First-principles data

Q: What does PBEsol give for a sheet of GeBiSbTe₄ (+2% in-plane biaxial strain) (remark: doubtful)?
A: The E_vac − E_CBM is 4.59 eV.

Task: estimate the PBE result for a sheet of GeBi₂Te₄ (remark: doubtful).
Answer: E_vac − E_CBM 4.31 eV

Task: estimate the PBEsol result for a sheet of ordered GeS₀.₅Se₀.₅ (uniaxial Δa/a0 = +1%, with a the shortest lattice vector).
Answer: E_vac − E_CBM 3.40 eV

Q: What does HSE06 give for a sheet of platinum disulfide (in the PtSe₂ lattice)?
A: The E_vac − E_CBM is 4.72 eV.

Task: estimate the PBE result for a sheet of ordered W₀.₂₅Mo₀.₇₅S₂ (uniaxial Δa/a0 = +3%, with a the shortest lattice vector).
Answer: E_vac − E_CBM 4.39 eV

Task: estimate the LDA result for a sheet of BiSbSe₃ (remark: doubtful).
Answer: E_vac − E_CBM 5.23 eV

Q: What does r2SCAN give for a sheet of ordered SnS₀.₅Se₀.₅?
A: The E_vac − E_CBM is 3.15 eV.

Task: estimate the HSE06@PBE result for a sheet of BiInSb₄Te₉ (-1.6% in-plane biaxial strain) (remark: doubtful).
Answer: E_vac − E_CBM 4.36 eV

Task: estimate the RPBE result for a sheet of GeSb₂S₄ (+1% in-plane biaxial strain) (remark: doubtful).
Answer: E_vac − E_CBM 4.91 eV

Q: What does LDA give for a sheet of antimony telluride (+0.5% in-plane biaxial strain)?
A: The E_vac − E_CBM is 4.53 eV.

Q: What does PBE give for a sheet of germanium selenide?
A: The E_vac − E_CBM is 3.39 eV.

Q: What does PBEsol give for a sheet of ordered Sn₀.₅Ge₀.₅Se (remark: doubtful)?
A: The E_vac − E_CBM is 3.84 eV.

Q: What does PBE give for a sheet of tungsten disulfide?
A: The E_vac − E_CBM is 3.87 eV.

Q: What does PBE+D3(BJ) give for a sheet of As2Te3?
A: The E_vac − E_CBM is 4.02 eV.

Task: estimate the PBE result for a sheet of ordered GaSe₀.₅S₀.₅ (remark: doubtful).
Answer: E_vac − E_CBM 3.89 eV

Task: estimate the PBEsol result for a sheet of sodium tetrachlorobismuthate (+2% in-plane biaxial strain).
Answer: E_vac − E_CBM 4.78 eV

Task: estimate the PBE result for a sheet of GeBiInTe₄ (remark: doubtful).
Answer: E_vac − E_CBM 5.13 eV

Q: What does PBEsol give for a sheet of WSSe (+1.5% biaxial strain in its plane) (remark: doubtful)?
A: The E_vac − E_CBM is 4.25 eV.

Task: estimate the PBE result for a sheet of Bi₂Ga₄Se₆Te₃ (in the Bi₂Sb₄Se₆Te₃ lattice).
Answer: E_vac − E_CBM 5.43 eV

Q: What does HSE06@PBE give for a sheet of ordered Mo₀.₂₅W₀.₇₅S₀.₅Se₁.₅ (-3% in-plane biaxial strain) (remark: doubtful)?
A: The E_vac − E_CBM is 3.16 eV.

Q: What does HSEsol give for a sheet of ordered W₀.₅Mo₀.₅VO₅ (+1% in-plane biaxial strain)?
A: The E_vac − E_CBM is 5.10 eV.

Task: estimate the PBEsol result for a sheet of Bi₅SbS₉ (+3% in-plane biaxial strain).
Answer: E_vac − E_CBM 5.62 eV

Task: estimate the PBE result for a sheet of ZrPtS₂Se₂ (remark: doubtful).
Answer: E_vac − E_CBM 4.90 eV

Q: What does HSE06@PBE give for a sheet of tin selenide (-2% in-plane biaxial strain)?
A: The E_vac − E_CBM is 3.26 eV.